HISS gives a (11-20)-oriented Co3Zn surface (R-3m) (film 7.5 angstroms in thickness) (remark: doubtful: the cells may be in different spin or electronic states, so their differences needn't come from the stated change) an electronic density of states near the Fermi level (within about 0.2 eV) of 0.185 states/eV per atom, a spin polarisation of the electronic states near the Fermi level of 37.69 % and a maximum spin magnetic moment on a single atom of 2.269 Bohr magnetons. HSEsol predicts that a (010)-oriented Hf2NiSi2 surface (C2/m) (film 7.7 angstroms in thickness) has an electronic density of states near the Fermi level (within about 0.2 eV) of 0.435 states/eV per atom. HSE predicts that the (10-10) surface of Sc3RhCu2 (P-3m1) (7.8 Å film) has an electronic density of states near the Fermi level (within about 0.2 eV) of 0.651 states/eV per atom. GGA-PBEsol predicts that a (101)-oriented Nb5AlSn2 surface (I4/mcm) (film 9.2 angstroms in thickness) has an electronic density of states near the Fermi level (within about 0.2 eV) of 0.751 states/eV per atom. r²SCAN gives a (110) film of CoPtCuAl5 (thickness ≈ 8 Å, In substituted for the outermost Al) an electronic density of states near the Fermi level (within about 0.2 eV) of 0.414 states/eV per atom. GGA-PBEsol gives a (11-20)-oriented Zr2Ti2C3N surface (R-3m) (film 7.9 angstroms in thickness) an electronic density of states near the Fermi level (within about 0.2 eV) of 0.301 states/eV per atom. GGA-PBEsol predicts that ZrMnRh2 (Fm-3m) has an electronic density of states near the Fermi level (within about 0.2 eV) of 0.356 states/eV per atom, a mean Fermi speed of 4.180 10⁵ m/s, a spin polarisation of the electronic states near the Fermi level of -36.89 % and a maximum spin magnetic moment on a single atom of 3.900 Bohr magnetons. GGA-PBEsol predicts that the (110) surface of CrAu8 (I4/mmm) (12.2 Å film) has an electronic density of states near the Fermi level (within about 0.2 eV) of 0.378 states/eV per atom, a spin polarisation of the electronic states near the Fermi level of 10.73 % and a maximum spin magnetic moment on a single atom of 3.652 Bohr magnetons. GGA-PBEsol predicts that a (101)-oriented Ag4Sn surface (I4/m) (film 10.6 angstroms in thickness) has an electronic density of states near the Fermi level (within about 0.2 eV) of 0.286 states/eV per atom. GGA-PBEsol predicts that a (110)-oriented Ir2PdGa3 surface (P4/mmm) (film 6.2 angstroms in thickness) has an electronic density of states near the Fermi level (within about 0.2 eV) of 0.564 states/eV per atom. r²SCAN predicts that a (100)-oriented Pt2Ni2Cu5Al surface (C2) (film 6.3 angstroms in thickness) has an electronic density of states near the Fermi level (within about 0.2 eV) of 0.553 states/eV per atom. HSE predicts that a (110)-oriented Ti5Rh4Pt surface (P4/mmm) (film 8.2 angstroms in thickness) has an electronic density of states near the Fermi level (within about 0.2 eV) of 0.680 states/eV per atom.